Calculated properties

We ran r²SCAN+rVV10 on Mn substituting for Ga (MnGa) in GaSb (1 of 16 replaced) (remark: doubtful) and found that its cell spin magnetic moment is 4 Bohr magnetons.

We ran DFT-r2SCAN on a neutral Cu monovacancy (VCu) in tetragonal Sc2CuAl [No. 123] (supercell of 32 atoms) and found that its mean outward NN displacement Δr around the defect is -0.030 Å and its maximum atomic displacement in the host lattice is 0.053 Å.

When monoclinic BaZnIn(010) surface [No. 12] (slab thickness = 5.0 Å) is calculated with DFT-r2SCAN, the average DOS within approximately ±0.2 eV of the Fermi level is 0.786 states/eV per atom.

When Magnéli phase Ti6O11 [No. 2] is calculated with DFT-r2SCAN, the ΔHf is -3.3 eV/atom. When Ti6O11 (P-1) is measured, the formation enthalpy is -5248.1 kJ/mol (298 K).

When Y substituting for Sc (next to 3 Se and 3 Te) in Sc3Te2Se2 [P-1] (1 in 12) is calculated with r²SCAN+D3(BJ) (remark: doubtful: it includes the strain energy of another functional's geometry), the energy of substitution is -0.4 eV.

We ran DFT-r2SCAN on a neutral Te monovacancy (VTe) (site 1 of 3) in monoclinic Ti5Te8 [No. 12] (26-atom cell, Te-rich growth conditions) and found that its defect formation energy is 3.0 eV.

We ran DFT-PBEsol on a neutral Zn-on-P antisite (ZnP) in orthorhombic SrCaZnPAs [No. 36] (supercell of 30 atoms) and found that its cell spin magnetic moment is 1 Bohr magnetons.

When a neutral As monovacancy (VAs) (site 3 of 3) in trigonal Ga4Al2As3Sb3 [No. 156] (36-atom supercell, referenced to the pure elements) is calculated with DFT-r2SCAN, the defect formation energy is 4.3 eV.

When a neutral W-on-Nb antisite in NbW7 [R-3m] (32-atom cell) is calculated with DFT-r2SCAN, the mean outward NN displacement Δr around the defect is -0.015 Å and the maximum atomic displacement in the host lattice is 0.016 Å.

We ran DFT-HSE06 on MgHg3SeTe3 [Pmm2] and found that its calculated band gap is 0.6 eV.

We ran PBEsol+DMFT on the (001) surface of Ti8C2N [C2/m] (13.4 Å film) and found that its max. long-lived d moment (PM state) is 0.367 Bohr magnetons, its largest unscreened (instantaneous) d-shell local moment is 1.624 Bohr magnetons and its quasi-particle mass in units of the bare band mass is 1.261.

When MgYAuAg [F-43m] is calculated with DFT-PBEsol, the lowest optical phonon frequency at Γ (imaginary shown as negative) is 66.61 cm^-1.

We ran r²SCAN+SOC on the (110) surface of WRu3Si2 [P4/mmm] (8.1 Å film) and found that its E_vac − EF is 4.8 eV.

When the (10-10) surface of Zr3Pt2AuAl3 [P-62m] (17.7 Å film) is calculated with HSE12s, the average DOS within approximately ±0.2 eV of the Fermi level is 0.390 states/eV per atom.

When Al substituting for Ga (AlGa) (5-fold site) in orthorhombic SrPtCuGa2 [No. 67] (1 of 12 replaced) is calculated with PET-OMat-S (machine-learned potential), the energy of substitution is 0.1 eV.

When Bi substituting for Se (BiSe) (site 2 of 6) in trigonal HfPt3Se6Te2 [No. 156] (1 of 18 replaced) is calculated with r²SCAN+D3(BJ), the average DOS within approximately ±0.4 eV of the Fermi level is 0.276 states/eV per atom.

When orthorhombic MgV5Ru6(001) surface [No. 71] (slab thickness = 12.6 Å) is calculated with HSE12s (remark: doubtful: it includes the strain energy of another functional's geometry), the surface formation energy is 3.0 J m⁻².

We ran DFT-HSE06 on a neutral Be monovacancy (VBe) (12-fold site) in tetragonal Be12Nb [No. 139] (52-atom cell, Nb-rich growth conditions) (remark: doubtful: it includes the strain energy of another functional's geometry) and found that its defect formation energy is 1.5 eV.

We ran DFT-PBEsol on tetragonal ZrNiGe [No. 129] and found that its average volume per atom is 15 Å³/atom.

When hexagonal Hf6Sn2Ge(10-10) surface [No. 189] (slab thickness = 6.5 Å) is calculated with DFT-r2SCAN, the avg. NN distance rNN is 2.805 Å, the z_max − z_min of the slab's atomic positions is 4.776 Å and the shortest interatomic distance is 2.715 Å.

When Al substituting for As (AlAs) in a sheet of SnAsTe3 (1 of 7 replaced) is calculated with r²SCAN+SOC, the E_vac − EF is 5.0 eV.

When a neutral Cs monovacancy (VCs) in tetragonal Cs2PtCl4 [No. 123] (supercell of 28 atoms) is calculated with DFT-r2SCAN, the mean outward NN displacement Δr around the defect is 0.071 Å and the maximum atomic displacement in the host lattice is 0.156 Å.

When tetragonal SrMgAgSn2(100) surface [No. 119] (slab thickness = 13.8 Å) is calculated with BEEF-vdW, the average DOS within approximately ±0.2 eV of the Fermi level is 0.274 states/eV per atom.

When Mg5Rh6Cu [Immm] is calculated with PET-MAD-S 1.6 (machine-learned potential), the lowest optical phonon frequency at Γ (imaginary shown as negative) is 69.02 cm^-1.